Calculated properties

Ge(100)-(2×1) whose dimer atoms each bear one H, after 1.6 O per nm² have adsorbed, removal of one surface atom as GeO(g), 1.28 nm² cell by RPBE//r²SCAN+rVV10 (remark: not checked against measurements; a rebuilt layer, which a real surface needn't reach; an upper bound) → ΔE_removal at the most favorable site found, with any ligands drawn from the surface 2.81 eV
P42/nmc tetragonal Hf0.5Zr0.5O2, Sr on 6.25% of cation sites, compensating O vacancies on 3.12% of O sites, clamped to the polar phase's (001) plane at +2% biaxial strain, in its own lowest orientation, one quasi-random Hf15Zr15Sr2O62 cell by r²SCAN+rVV10 (remark: the tetragonal cell is distorted, and is tetragonal only on average) → ECN(O) 3.2, average bond length of O 2.147 Å
α-cristobalite SiO2(101) with 4.9 single silanols per nm², band of the antisymmetric N-C stretch of CH3 bonded to N (mixed with the rock of CH3 bonded to N; the higher in wavenumber of 2 such; one mode per cell) at the reacting site after the step O-HfCl3* + Me2NNH2 → O-HfCl2(NHNMe2)* + HCl (earlier: HfCl4 binds at O-H and loses Cl as HCl), 1.6 nm² cell by rev-vdW-DF2 (remark: the product may have lower forms) → average interatomic distance in the bonds that stretch 1.475 Å
hydroxyl-terminated monoclinic-phase ZrO2(001) carrying 7.5 bridging OH groups per nm², after 3.7 OH groups per nm² were each replaced by one Br, 1.07 nm² cell by r²SCAN+rVV10 (remark: from a provisional projection) → mean ICOHP of the intact Zr–O back bonds before modification, for surface Zr bonded to 1 Br of the added atoms -4.33 eV, final-state average ICOHP of the unbroken back bonds to O of surface Zr atoms having 1 added Br neighbors -4.66 eV
NH3* → NH2* + H* on Ir(111) with 2.5 nm⁻² of preadsorbed N,N'-dimethylacetamidinate, 1.61 nm² cell, Me-amd: N,N'-dimethylacetamidinate by harmonic transition-state theory on r²SCAN+rVV10//rev-vdW-DF2 (remark: the same calculation in rev-vdW-DF2 missed its lab check on clean surfaces' barriers) → log10(kf/s⁻¹) at 200 °C 3.1, log10(kf/s⁻¹) at 300 °C 4.9, log10(kf/s⁻¹) at 400 °C 6.1, base-10 logarithm of the per-site reverse rate constant in s⁻¹ at 300 °C and unit coverages 5.0
TiSi2 (#70), randomly distributed substitutional Mo on Ti sites, 2.9 per 100 lattice sites, or 9% of the Ti sites, atoms at rest, averaged over directions by LDA + Kubo-Greenwood on PBEsol geometries (remark: the extrapolation to zero broadening is over 20% unsure) → residual electrical resistivity 20.7 micro-ohm cm, specific residual resistivity of the defects ρ0/c 7.2 μΩ cm per % of sites
bare amorphous InGaZnO4, band of the symmetric C-H stretch of CH3 bonded to Al (one mode per cell) at the reacting site after the step AlMe2* → AlMe* + Me* (earlier: AlMe3 monomer dissociates at its bond to Me), 1.2 nm² cell by r²SCAN+rVV10 (remark: one small patch, and a learned potential made the glass; the product may have lower forms) → average interatomic distance in the bonds that stretch 1.096 Å, Cartesian interatomic force constant along the bond 29.7 eV/Å²
α-Ga2O3 (R-3c) with Si on 3.12% of the Ga sites (1.3×10²¹ cm⁻³), periodic array of neutral dopants, at the undoped r2SCAN lattice, no spin-orbit coupling by r2SCAN meta-GGA (remark: not checked against measurements) → rms electron–defect scattering matrix element of the dopant multiplied by supercell volume Ω, for q = 0.70 Å⁻¹ at 1.31 eV from the conduction band edge 19 eV Å³